Simulation summary

In2BSbAs2 (Imm2)
functional: DFT-PBEsol
lowest optical phonon at the zone centre (negative if imaginary): 50.41 cm⁻¹

ZnHgSTe (Pmm2), +1.5% shear strain between [100] and [001]
functional: DFT (LDA)
lowest optical phonon at the zone centre (negative if imaginary): 34.62 cm⁻¹

ordered Mg<sub>0.5</sub>Zn<sub>0.5</sub>O (R-3m, no. 166), +1.5% axial strain in the [11-20] direction
functional: DFT (r2SCAN)
lowest optical phonon at the zone centre (negative if imaginary): 108.4 cm⁻¹
mean electronic relative permittivity: 3.773
long-wavelength refractive index (mean over directions): 1.942

InAlO<sub>3</sub> (R3c, no. 161), -4.5% axial strain in the [11-20] direction
functional: MACE-MPA-0 (machine-learned potential)
lowest optical phonon at the zone centre (negative if imaginary): 140.0 cm⁻¹